| Compound | Case | Functional | Remark | In 3d binding energy relative to the average for indium in the defect-free film [eV] |
|---|---|---|---|---|
| InGaZnO4 (amorphous) | In atom (neighbours O at 2.16, 2.18, 2.23 and 2.24 Å; H at 1.85 Å; nearest metal Ga at 3.16 Å; 1.85 Å from the defect) at interstitial H (charge -1; as H on metal; nearest metals In at 1.8 Å, In at 1.9 Å, Ga at 3.1 Å, Ga at 3.2 Å and Zn at 3.4 Å) | LAK ΔSCF on r²SCAN geometries | not checked against measurements; a learned potential made the glass; usually not the lowest form at this charge; includes a lasting rearrangement of the glass; without the cell's charged background, about 0.2 eV higher per unit of positive charge | 0.12 |